{"compound": "rutile-type TiO2 with 1 Sc on the Ti sublattice and 1 F on the O sublattice per 16-formula-unit cell", "system": "lowest arrangement found, stress-free, space group Cm", "method": "PBEsol", "remark": "not checked against measurements", "lowest zone-center optical phonon (48-atom cell, no LO-TO splitting) [cm-1]": 31, "highest zone-center optical phonon (48-atom cell, no LO-TO splitting) [cm-1]": 806}
{"compound": "bare Ru(0001)", "system": "inhibitor layer of acetylacetone (enol) (bound by Hacac → C5H7O2* + ½ H2), 1.57 nm² cell", "method": "r²SCAN+rVV10", "remark": "this method missed its lab check on layers' densities and losses", "reaction energy per added molecule (from 0 to 0.6 per nm²) [eV]": -2.35, "reaction energy per added molecule (from 0.6 to 1.3 per nm²) [eV]": -2.32, "reaction energy per added molecule (from 1.3 to 1.9 per nm²) [eV]": -2.12, "reaction energy per added molecule (from 1.9 to 2.5 per nm²) [eV]": -0.97, "reaction energy per added molecule (from 2.5 to 3.2 per nm²) [eV]": -0.34}
{"compound": "NbGa3", "space_group": "I4/mmm", "method": "PBEsol", "lattice constant a [Å]": 3.774, "lattice constant c [Å]": 8.679, "observed": "a = 3.79, c = 8.731 Å (D022)"}
{"compound": "gas-phase reaction CF → C + F", "method": "r²SCAN-D4//PBE0-D3(BJ)", "bond dissociation enthalpy at 298 K [kJ/mol]": 556.9}
{"compound": "reaction WOCl4(cr) = WOCl4(g)", "system": "chain structure, space group I4, 1 formula unit per primitive cell", "method": "r²SCAN-D4//rev-vdW-DF2", "remark": "the same calculation in rev-vdW-DF2 missed its lab check on differences between like compounds", "static sublimation energy (no vibrations) [kJ/mol]": 97.6, "sublimation enthalpy at 298 K [kJ/mol]": 92.9, "D4 dispersion part of the static sublimation energy [kJ/mol]": 40.6}
{"compound": "TiN (titanium nitride)", "space_group": "Fm-3m", "system": "vacancy-assisted Co migration, on Ti's site, paired with a vacancy of Ti", "method": "optB86b-vdW on r²SCAN geometries", "remark": "the same calculation in r2SCAN missed its lab check", "activation energy of diffusion at a fixed vacancy concentration [eV]": 3.01}
{"compound": "gaseous TaF5(NH3)⁻", "system": "doublet, anion of: amminepentafluorotantalum", "method": "ωB97X-D3(BJ)", "highest Hirshfeld spin population on one F atom": 0.06, "Hirshfeld spin population on the ammine ligand": 0.04}
{"compound": "amorphous 2:1:2 indium-gallium-zinc oxide", "system": "O atom (bonded to 1 Ga and 3 Zn; 2.46 Å from the defect) at interstitial H (charge -1; as a hydroxyl; nearest metals Ga at 2.4 Å, Zn at 2.4 Å, Zn at 2.6 Å, Zn at 2.7 Å and Zn at 2.9 Å)", "method": "r2SCAN", "remark": "such values missed their lab check; a learned potential made the glass; metals trap two of the electrons, and in HSE06 such forms are almost never as stable as charge +1; includes a lasting rearrangement of the glass", "quadrupole coupling C_Q of ¹⁷O [MHz]": 2.02, "field-gradient asymmetry η": 0.69}
{"compound": "dissociative attachment process e + AlH2F → H⁻ + AlHF in the gas phase", "method": "r²SCAN-D4//ωB97X-D3(BJ)", "remark": "not checked against measurements", "thermochemical threshold energy at 0 K [eV]": 2.72}
{"compound": "polar orthorhombic (Pca21) Hf0.25Zr0.75O2 with Ce on 3.12% of the cation sites", "system": "stress-free, one quasi-random Zr24Hf7CeO64 cell, single domain, axis 1 the long one and 3 along the polarization as counted from fluorite", "method": "r2SCAN", "remark": "not checked against measurements", "piezoelectric constant d33 [pm/V]": -2.0, "piezoelectric constant d31 [pm/V]": -3.7, "piezoelectric constant d32 [pm/V]": -2.6, "piezoelectric constant d15 [pm/V]": -3.4, "piezoelectric constant d24 [pm/V]": 8.1, "piezoelectric constant d33,f of a clamped film (along c) [pm/V]": -3.95}
{"compound": "In2O3 (amorphous)", "system": "In atom (bonded to 6 O; 3.73 Å from the defect) at an O vacancy holding two H (charge 0; as two H on metals; the missing O was bonded to 4 In; nearest metals In at 2.0 Å, In at 2.2 Å, In at 2.3 Å, In at 2.6 Å and In at 3.7 Å)", "method": "r2SCAN", "remark": "not checked against measurements; a learned potential made the glass; with the core hole its sign may differ", "initial-state In 1s binding-energy shift (relative to its element's mean in the defect-free film) [eV]": 0.21, "initial-state In 1s binding-energy shift (relative to the same atom without the defect) [eV]": -0.07}
{"compound": "aqueous-phase reaction of F⁻ with Si(SiH3)(OH)2-SiH3 (Si cluster model) that breaks the Si-Si bond", "system": "3 further explicit waters, etchant at 1 mol/L, associative path", "method": "r²SCAN-D4/SMD//B3LYP-D4", "remark": "this method missed its lab check", "Gibbs energy of the reactant complex relative to the separated reactants (25 °C) [kJ/mol]": 5.3, "Gibbs energy of the first transition state relative to the separated reactants (Si-F forms, 25 °C) [kJ/mol]": 38.8, "Gibbs energy of the first intermediate relative to the separated reactants (adduct, 25 °C) [kJ/mol]": 26.8, "Gibbs energy of the second transition state relative to the separated reactants (Si-Si breaks, 25 °C) [kJ/mol]": 42.5, "Gibbs energy of the second intermediate relative to the separated reactants (with the bond broken and a new group on the center, 25 °C) [kJ/mol]": 16.5, "Gibbs energy of the third transition state relative to the separated reactants (H transfer, 25 °C) [kJ/mol]": 11.7}
{"compound": "wurtzite aluminum nitride", "system": "C at an interstitial site, charge +2, atom: N with 1 C at 1.19 Å and 3 Al at 2.09 Å, 1.2 Å from the defect", "method": "r2SCAN", "Bader charge of N (ground state) [e]": -1.88, "change in the Bader charge of N (from the perfect crystal) [e]": 0.52}
{"compound": "Ga2O3 (amorphous)", "system": "H atom (nearest O at 0.988 and 2.83 Å; its O has Ga at 1.93 Å (which has 4 O), Ga at 1.94 Å (4 O)) at an O vacancy holding two H (charge +1; as one H on metal and a hydroxyl; the missing O was bonded to 3 Ga; nearest metals Ga at 1.9 Å, Ga at 1.9 Å, Ga at 2.5 Å, Ga at 3.3 Å and Ga at 3.5 Å)", "method": "HSE06 on r²SCAN geometries", "remark": "a learned potential made the glass; this form is never the stable one in HSE06", "net s spin on the atom (in its PAW sphere) [electrons]": -0.001}
{"compound": "a-SiO2 with 1.4 free OH/nm²", "system": "ligand transfer O* + NbCl5 → O-NbCl4* + Cl*, which hands Cl to a top Si atom (originally bonded to 4 O), 1.45 nm² cell", "method": "rev-vdW-DF2//r²SCAN+rVV10", "remark": "not checked against measurements; a higher saddle may lie on the way; a lower path may exist; one patch of a glass that a learned potential made; the site is in a strained three-membered ring; the surface is metastable, as it has a lower form", "activation barrier (from the adsorbed state) [eV]": 0.88, "transition-state energy (relative to the separated reactants) [eV]": 0.09, "reverse barrier [eV]": 1.48, "overall barrier (largest rise from any state to a later one) [eV]": 0.88}
{"compound": "the reaction Ir(EtCp)(cod)(g) → Ir(s) + 39/4 C(s) + 21/4 CH4(g)", "system": "cod: 1,5-cyclooctadiene", "method": "rev-vdW-DF2", "remark": "this method missed its lab check, putting depositions too far uphill", "electronic reaction energy [eV]": -5.79, "reaction free energy with each gas at 1 bar (200 °C) [eV]": -8.85, "reaction free energy with each gas at 1 bar (300 °C) [eV]": -9.42, "reaction free energy with each gas at 1 bar (400 °C) [eV]": -9.96}
{"compound": "intermediate in the aqueous cleavage of the Ge-Ge bond of GeH(SiH3)2-GeH3 (a cluster model of SiGe) by F⁻", "system": "3 further explicit waters, etchant at 1 mol/L, direct path with no adduct; at this point: with the bond broken and a new group on the center", "method": "B3LYP-D4/C-PCM", "Ge-Ge distance (bond to the leaving group) [Å]": 4.323}
{"compound": "Al3Ta (tantalum trialuminide)", "space_group": "I4/mmm", "system": "(211) facet, outer planes as cut: Al/Al/Al/Ta at depths of 0.0/0.4/0.8/1.3 Å, axes: 3.8 × 3.8 × 8.6 Å", "method": "RPBE//rev-vdW-DF2", "remark": "not checked against measurements", "surface energy (at mid-range chemical potentials) [J/m2]": 1.5}
{"compound": "aqueous [Ce(NH3)(H2O)8]³⁺", "system": "tricapped trigonal prismatic, doublet", "method": "B3LYP-D4/C-PCM with no outer waters", "bond length from Ce to ammonia [Å]": 2.654, "shortest bond length from Ce to water [Å]": 2.579, "longest bond length from Ce to water [Å]": 2.637}
{"compound": "a 3-atom W cluster on bare θ-TaN(0001), ending in Ta", "system": "lowest form found, unreacted with the surface", "method": "RPBE", "remark": "the same calculation in r2SCAN+rVV10 missed its lab check", "binding energy per atom against isolated adatoms (positive if bound) [eV]": 0.47, "energy to detach one atom as an isolated adatom [eV]": 0.58, "energy per atom relative to the bulk metal [eV]": 1.20, "binding energy per atom against free atoms (positive if bound) [eV]": 6.46}
{"compound": "indium zinc oxide (amorphous, 1 In per 5 Zn)", "system": "O atom (bonded to 1 In and 3 Zn at 1.96 to 2.09 Å), defect-free, quenched sample 1", "method": "LAK on r²SCAN geometries", "remark": "such values missed their lab check; a learned potential made the glass", "quadrupole coupling C_Q of ¹⁷O [MHz]": -1.82}
{"compound": "CO adsorbed on amorphous HfO2 with 6.7 OH per nm²", "system": "coverage 0.84 per nm², intact", "method": "RPA@PBEsol//r²SCAN+rVV10", "remark": "not checked against measurements; one small patch, and a learned potential made the glass", "adsorption energy (negative if bound) [eV]": -0.25}
{"compound": "gas-phase ion-pair process e⁻ + RhO(OH)2 → RhO(OH)⁺ + OH⁻ + e⁻", "method": "r²SCAN-D4//ωB97X-D3(BJ)", "remark": "not checked against measurements", "thermochemical threshold energy at 0 K [eV]": 10.99}
{"compound": "AuAl", "space_group": "P21/m", "system": "V_Au–V_Al complex, cell with β = 92°", "method": "PBEsol", "remark": "not checked against measurements", "binding energy (positive if they attract) (Al vacancy and Au vacancy) [eV]": 0.22}
{"compound": "Ru(CO)3⁻ + H2O⁺ ion-pair channel of gas-phase Ru(CO)3(OH2) under electron impact", "method": "r²SCAN-D4//ωB97X-D3(BJ)", "remark": "not checked against measurements", "thermochemical threshold energy at 0 K [eV]": 11.38}
{"compound": "the reaction CH3CH2CH2CH* → CH3CH2CH2C* + H* on W(110)", "method": "harmonic transition-state theory on r²SCAN+rVV10//rev-vdW-DF2", "remark": "the same calculation in rev-vdW-DF2 missed its lab check on barriers", "log10 of the forward rate constant in s⁻¹ (200 °C)": 11.7, "log10 of the forward rate constant in s⁻¹ (300 °C)": 12.1, "log10 of the forward rate constant in s⁻¹ (400 °C)": 12.4, "log10 of the backward rate constant in s⁻¹ (300 °C, per site at unit coverages)": 2.9}
{"compound": "gas-phase addition pathway from MoO2I2 + H2 to Mo(OH)2I2", "method": "ωB97M-V//ωB97X-D3(BJ)", "remark": "not checked against measurements", "activation enthalpy at 298 K (from separated reactants, singlet path) [kJ/mol]": 218.0}
{"compound": "Mo3Al", "space_group": "Pm-3n", "system": "O at an interstitial site, most stable site, O next to 1 Al and 3 Mo", "method": "r2SCAN", "vibrational energy ħω of O in the fixed host (lowest of three modes) [meV]": 63, "vibrational energy ħω of O in the fixed host (middle of three modes) [meV]": 70, "vibrational energy ħω of O in the fixed host (highest of three modes) [meV]": 90}
{"compound": "gas-phase dissociative ionization e⁻ + ZrMe → Zr⁺ + CH3 + 2 e⁻", "method": "B2GP-PLYP-D3(BJ)//ωB97X-D3(BJ)", "remark": "not checked against measurements; a ground state's spin is unsure; spin-contaminated; an atom's spin-orbit lowering may be too small", "thermochemical threshold energy at 0 K [eV]": 9.02}
{"compound": "ideal flat Si-terminated WSi2(001) surface of the C11b phase, free of adsorbates", "system": "cut with its top layer 1.29 Å above the next (W) layer, primitive surface cell", "method": "LAK + Boltzmann transport", "remark": "the same calculation in r2SCAN missed its lab check on pure metals", "diffuseness 1 - p of electron scattering (share of drift momentum lost, 0 if specular)": 0.000, "added resistivity times thickness per surface of a thick film [μΩ cm nm]": 0.02, "diffuseness 1 - p of electron scattering (share of drift momentum lost, 0 if specular) (before relaxation)": 0.000, "added resistivity times thickness per surface of a thick film (if it were fully diffuse) [μΩ cm nm]": 57.15}
{"compound": "amorphous 2:2:1 indium-gallium-zinc oxide", "system": "In atom (bonded to 6 O; 2.67 Å from the defect) at interstitial H (charge -1; as a hydroxyl; nearest metals In at 2.5 Å, In at 2.7 Å, Ga at 2.8 Å, In at 2.8 Å and In at 2.9 Å)", "method": "LAK on r²SCAN geometries", "remark": "such values missed their lab check, which had only other elements; a learned potential made the glass; metals trap two of the electrons, and in HSE06 such forms are almost never as stable as charge +1", "quadrupole coupling C_Q of ¹¹⁵In [MHz]": 94}
{"compound": "the gas-phase protolysis TiI4 + (CH3)3CNH2 → Ti((CH3)3CNH)I3 + HI", "method": "ωB97X-D3(BJ)", "activation entropy at 298 K and 1 bar (from separated reactants, singlet path) [J/(mol K)]": -164.2, "zero-point contribution to the activation enthalpy (from separated reactants, singlet path) [kJ/mol]": -13.8}